Task: estimate the AK13 result for layered perovskite K₂SrTa₂O₇ (under an applied pressure of 3 GPa).
Answer: average electronic part of the relative permittivity 3.712, mean long-wavelength refractive index 1.927 and optical anisotropy Δn (ne − no) -0.117